First-principles data

## cubic SnCo8Fe7 (space group Pm-3m, cubic)
r2SCAN results
magnetization M: 2.20 μB/atom

## tetragonal Mn2KS2 (space group I4/mmm, tetragonal)
r2SCAN+rVV10 results
magnetization M: 0.00 μB/atom

## NiFe2O4 (space group I212121)
r2SCAN+U results
magnetization M: 0.00 μB/atom
lab value: NiFe2O4 (inverse spinel, Fd-3m): saturation moment per atom 0.343 μB (0 K)

## hexagonal MnCrTaC2P (space group P63mc, hexagonal)
r2SCAN results
magnetization M: 0.78 μB/atom

## Ba2Tc3O8 (space group Cmmm)
HSE06 results
magnetization M: 0.00 μB/atom

## orthorhombic RhSr3O5 (space group Pnma, orthorhombic)
r2SCAN results
magnetization M: 0.00 μB/atom

## orthorhombic Fe2SBr2 (space group Pnma, orthorhombic)
r2SCAN+rVV10 results
magnetization M: 0.00 μB/atom

## Sc2CdGa (space group Fm-3m)
r2SCAN results
remark: the magnetic order is undecided
magnetization M: 0.07 μB/atom

## rhombohedral Ba3B2O6 (space group R-3c, rhombohedral)
r2SCAN results
magnetization M: 0.00 μB/atom

## hexagonal Al3C2N (space group P63mc, hexagonal)
r2SCAN results
magnetization M: 0.00 μB/atom

## triclinic FeCoHoCl7 (space group P-1, triclinic)
r2SCAN+U+rVV10 results
remark: 4f moments left out; the magnetic order is undecided
magnetization M: 0.70 μB/atom

## monoclinic TiSc2O5 (space group Cm, monoclinic)
r2SCAN results
magnetization M: 0.00 μB/atom

## monoclinic In2AsN (space group P21, monoclinic)
r2SCAN+rVV10 results
magnetization M: 0.00 μB/atom

## tetragonal MoAg2O5 (space group I41/a, tetragonal)
r2SCAN+U results
magnetization M: 0.00 μB/atom

## tetragonal Ga2ScN3 (space group I4/mmm, tetragonal)
r2SCAN results
magnetization M: 0.00 μB/atom

## hexagonal W3SiN6 (space group P63/mcm, hexagonal)
r2SCAN results
magnetization M: 0.00 μB/atom

## orthorhombic CuRhTa (space group Pnma, orthorhombic)
r2SCAN results
magnetization M: 0.00 μB/atom

## tetragonal Ta2ZnN4 (space group I-42d, tetragonal)
r2SCAN results
magnetization M: 0.00 μB/atom

## orthorhombic Cu3Y2 (space group Cmcm, orthorhombic)
r2SCAN results
magnetization M: 0.00 μB/atom

## PaMn2Ga2 (space group I4/mmm)
r2SCAN results
magnetization M: 0.00 μB/atom

## orthorhombic Mn5CP2 (space group Cmcm, orthorhombic)
r2SCAN+rVV10 results
magnetization M: 0.00 μB/atom

## triclinic CrMgC2O6 (space group P-1, triclinic)
r2SCAN+U+rVV10 results
magnetization M: 0.00 μB/atom

## tetragonal MgBaS2 (space group I-42d, tetragonal)
r2SCANh results
magnetization M: 0.00 μB/atom

## orthorhombic Ta2HfO7 (space group Ima2, orthorhombic)
r2SCAN+rVV10 results
magnetization M: 0.00 μB/atom

## orthorhombic MoMn2O6 (space group Pnma, orthorhombic)
r2SCAN+U results
magnetization M: 0.00 μB/atom

## orthorhombic Nb4Si3 (space group Cmcm, orthorhombic)
r2SCAN results
magnetization M: 0.00 μB/atom

## orthorhombic Ru2SrO4 (space group Pnma, orthorhombic)
r2SCAN results
magnetization M: 0.00 μB/atom

## ZrSb2 (space group Pnma)
r2SCAN+rVV10 results
magnetization M: 0.00 μB/atom

## ZrTa2O6(O2) (space group F222)
r2SCAN results
magnetization M: 0.00 μB/atom

## orthorhombic Zn2Mn3Ge5 (space group P212121, orthorhombic)
r2SCAN results
magnetization M: 0.00 μB/atom

## triclinic Hf5Ca2O12 (space group P-1, triclinic)
r2SCAN results
magnetization M: 0.00 μB/atom

## monoclinic Cr2PoTe2 (space group C2/c, monoclinic)
r2SCAN results
magnetization M: 1.22 μB/atom